{"formula": "NH₂- and H-passivated Si(100)-2×1 (one of each per dimer, NH₂ lining one side of the row and H the other)", "case": "surface Si atom (bonded to 3 Si, and to Ru of the adsorbate; 3.2 Å below the adsorbate-free surface's top heavy atom) beside reacted RuO4 (split into ORu (on Si) and 3 × O (on Si)), areal coverage of 0.85 per square nanometer", "xc": "r2SCAN+rVV10", "remark": "other products may be lower", "shortest bond length Si-Si [Å]": 2.25, "longest bond length Si-Si [Å]": 2.33, "bond length Si-Ru (to the adsorbate) [Å]": 2.35}